DFT results

Formula	System	Theory	Bader charge of Ge (mean over 3 atoms 2.6 Å from the defect's centre) [e]	Bader charge of Ge (mean over 3 atoms 3.3 Å from the defect's centre) [e]	Bader charge of Ge (mean over 5 atoms 3.9 Å from the defect's centre) [e]	Bader charge of Ge (mean over 3 atoms 4.8 Å from the defect's centre) [e]
alpha-Ge	P-N pair (P_Ge–N_Ge), expt. lattice, Q = 0	DFT (r2SCAN)	0.52	0.17	-0.01	-0.01